DFT results

Task: estimate the HSE06 result for Mg5PtV12O36 (space group P-1).
Answer: computed band gap 2.38 eV

Q: What does r2SCAN, of the electrons alone, at long wavelengths give for Zr$_3$GeO$_8$ (space group #121)?
A: The birefringence is 0.086 and the refractive index is 2.187.

Q: What does r2SCAN+rVV10 give for Bi8Mo4O23(O2) (space group P1)?
A: The volume is 14.6 Å³/atom.

Q: What does r2SCAN+rVV10 give for Ge$_2$Sb$_2$Te$_3$ (space group #166)?
A: The magnetic moment is 0.00 μB/atom.

Task: estimate the r2SCAN+rVV10 result for AlSb (space group F-43m).
Answer: elongation of the equilibrium shape 1, flatness of the equilibrium shape 1, mean surface energy of the equilibrium shape 0.78 J/m², formation energy of a 5 nm particle -0.055 eV per atom and sphericity of the equilibrium shape 0.93

Task: estimate the r2SCAN result for Zr$_2$GaSb$_3$(111) surface (space group #115).
Answer: work function 4.40 eV

Q: What does r2SCAN give for Ni$_2$Pd$_4$Pt$_3$ (space group #139)?
A: The magnetic moment is 0.52 μB/atom.

Q: What does HSE06 give for Ga$_2$AlN$_3$ (space group #44)?
A: The formation energy is -0.86 eV/atom.

Q: What does HSE06 give for LiZnAlAs$_2$ (space group #115)?
A: The volume is 19.4 Å³/atom.

Q: What does r2SCAN give for Ag$_7$CuAl$_7$BTe$_{16}$(12$\bar{1}$) surface (space group #3)?
A: The surface energy is 0.30 J/m2.

Task: estimate the PBEsol result for Nd2NiIn (space group Cmcm).
Answer: density 7.80 g/cm³, energy above competing phases 38 meV/atom and states at Fermi level 0.93 per eV per atom

Q: What does r2SCAN give for ScCoSi (space group #62)?
A: The bulk modulus is 127 GPa.